{"compound": "PtPdSi2", "space_group": "Pmn2_1", "system": "uniaxial [100] strain of +2.4%, laterally clamped", "method": "GGA-PBEsol", "electronic DOS in a window of about ±0.2 eV centered on the Fermi energy [states/eV per atom]": 0.234, "ΔE vs. the undeformed cell [meV per atom]": 6.058, "σ (uniaxial, tension positive) [GPa]": 5.339}
{"compound": "tetragonal PbTiO3", "space_group": "P4mm", "system": "+1.5% uniaxial strain along [110]", "method": "rVV10", "calculated bandgap energy [eV]": 1.90}